First-principles data

## Ta3ZrMg5 (Imm2, #44)
AM05 results
remark: doubtful: it includes the strain energy of another functional's geometry
alloy formation enthalpy from the I4/mmm parent compounds Mg5Zr4 and Mg5Ta4: 5.172 meV atom⁻¹

## Mg5Zr2Ta2 (Immm)
r2SCAN+rVV10 results
remark: doubtful: it includes the strain energy of another functional's geometry
alloy formation enthalpy from the I4/mmm parent compounds Mg5Zr4 and Mg5Ta4: 28.50 meV atom⁻¹